ErTaO4 [C2/c] / DFT-r2SCAN / bulk modulus B 173 GPa
orthorhombic FeRh$_{5}$Al$_{6}$ [Immm] / DFT-r2SCAN / bulk modulus B 202 GPa
cubic Ca$_{6}$NbO$_{8}$ [Fm$\bar{3}$m] / DFT-r2SCAN / bulk modulus B 110 GPa
hexagonal Ti$_{2}$Mn$_{3}$Ge [P6$_{3}$/mmc] / DFT-r2SCAN / bulk modulus B 95 GPa